We ran DFT-r2SCAN on an O atom (bonded to 2 In and 1 Ga; 3.28 Å from the defect) at an O vacancy (charge +2; the missing O was bonded to 2 In, 1 Ga and 1 Zn; nearest metals In at 2.3 Å, Zn at 2.5 Å, In at 3.0 Å, Ga at 3.3 Å and Ga at 3.4 Å) in a-InGaZnO4 obtained at a quenching rate of 270 K ps⁻¹ (remark: such values missed their lab check; a learned potential made the glass; includes a lasting rearrangement of the glass) and found that its quadrupole coupling C_Q of ¹⁷O is 5.71 MHz and its field-gradient asymmetry η is 0.13.